Simulation summary

At the Boltzmann equation in PET-OMat, on a structure that the potential relaxed and DFT didn't, with Al's mass set to 69.7 level, TbAl3B4O12 in R32, #155 (temperature: 300, mass of: Al, mass: 69.7) shows a proportion of lattice thermal conductivity due to intermode tunnelling at room temperature (Boltzmann transport, ML interatomic potential, modified mass for one element) of 6.06 %, a four-phonon scattering fraction for heat-carrying phonons at room temperature (BTE, MLIP, one element's mass changed) of 4.9 %, a mean free path Λ_50 at which the normalized cumulative κ_lat reaches 0.5 (BTE with an ML potential, one element's mass modified, T = 300 K) of 19.1 nm, an a-axis lattice thermal conductivity at room temperature (BTE, machine-learned potential, atomic mass of one element modified) of 7.02 W/m-K, a MLIP-based phonon thermal conductivity in the b direction at room temperature from Boltzmann transport theory with one element's mass artificially altered of 7.02 W/m-K and a MLIP-based κ_ph parallel to c at room temperature from the Peierls–Boltzmann equation, with one element assigned a different atomic mass of 8.43 W/m-K.

According to Boltzmann equation in PET-MAD, on a structure that the potential relaxed and DFT didn't, with Sc's mass set to 114.8, scandium indium selenide (Sc3In3Se7) in P21/m, #11 (temperature: 300, mass of: Sc, mass: 114.8) has a proportion of lattice thermal conductivity due to intermode tunnelling at room temperature (Boltzmann transport, ML interatomic potential, modified mass for one element) of 18.00 %, a four-phonon scattering fraction for heat-carrying phonons at room temperature (BTE, MLIP, one element's mass changed) of 13.0 %, a mean free path Λ_50 at which the normalized cumulative κ_lat reaches 0.5 (BTE with an ML potential, one element's mass modified, T = 300 K) of 11.0 nm, an a-axis lattice thermal conductivity at room temperature (BTE, machine-learned potential, atomic mass of one element modified) of 0.73 W/m-K, a MLIP-based phonon thermal conductivity in the b direction at room temperature from Boltzmann transport theory with one element's mass artificially altered of 1.51 W/m-K and a MLIP-based κ_ph parallel to c at room temperature from the Peierls–Boltzmann equation, with one element assigned a different atomic mass of 0.52 W/m-K.

According to Boltzmann equation in PET-MAD, on a structure that the potential relaxed and DFT didn't, with Y's mass set to 139, yttrium tungsten oxide (Y6WO12) in R-3, #148 (temperature: 300, mass of: Y, mass: 139.0) has a proportion of lattice thermal conductivity due to intermode tunnelling at room temperature (Boltzmann transport, ML interatomic potential, modified mass for one element) of 14.00 %, a four-phonon scattering fraction for heat-carrying phonons at room temperature (BTE, MLIP, one element's mass changed) of 6.0 %, a mean free path Λ_50 at which the normalized cumulative κ_lat reaches 0.5 (BTE with an ML potential, one element's mass modified, T = 300 K) of 23.9 nm, an a-axis lattice thermal conductivity at room temperature (BTE, machine-learned potential, atomic mass of one element modified) of 3.10 W/m-K, a MLIP-based phonon thermal conductivity in the b direction at room temperature from Boltzmann transport theory with one element's mass artificially altered of 3.10 W/m-K and a MLIP-based κ_ph parallel to c at room temperature from the Peierls–Boltzmann equation, with one element assigned a different atomic mass of 5.46 W/m-K.

At the Boltzmann equation in PET-MAD, on a structure that the potential relaxed and DFT didn't, with Sn's mass set to 28.1 level, magnesium tin nitride in Pna21, #33 (temperature: 300, mass of: Sn, mass: 28.1) shows a proportion of lattice thermal conductivity due to intermode tunnelling at room temperature (Boltzmann transport, ML interatomic potential, modified mass for one element) of 0.73 %, a four-phonon scattering fraction for heat-carrying phonons at room temperature (BTE, MLIP, one element's mass changed) of 2.7 %, a mean free path Λ_50 at which the normalized cumulative κ_lat reaches 0.5 (BTE with an ML potential, one element's mass modified, T = 300 K) of 190.0 nm, an a-axis lattice thermal conductivity at room temperature (BTE, machine-learned potential, atomic mass of one element modified) of 87.55 W/m-K, a MLIP-based phonon thermal conductivity in the b direction at room temperature from Boltzmann transport theory with one element's mass artificially altered of 76.18 W/m-K and a MLIP-based κ_ph parallel to c at room temperature from the Peierls–Boltzmann equation, with one element assigned a different atomic mass of 91.00 W/m-K.